DD-RSH-CAM gives the point defect Gd(Al) in rhombohedral perovskite LaAlO3 a distance from the Gd atom to its nearest neighbour, O (charge +1) of 2.14 Å, a displacement of the Gd atom from the lattice site (charge +1) of 0.09 Å, a distance from the Gd atom to its nearest neighbour, O (charge 0) of 2.14 Å and a displacement of the Gd atom from the lattice site (charge 0) of 0.00 Å. DD-RSH-CAM gives the point defect Gd(Ta) in LiNbO3-type LiTaO3 a distance from the Gd atom to its nearest neighbour, O (charge +4) of 2.09 Å, a displacement of the Gd atom from the lattice site (charge +4) of 0.18 Å, a distance from the Gd atom to its nearest neighbour, O (charge +3) of 2.12 Å, a displacement of the Gd atom from the lattice site (charge +3) of 0.15 Å, a distance from the Gd atom to its nearest neighbour, O (charge +2) of 2.12 Å and a displacement of the Gd atom from the lattice site (charge +2) of 0.09 Å.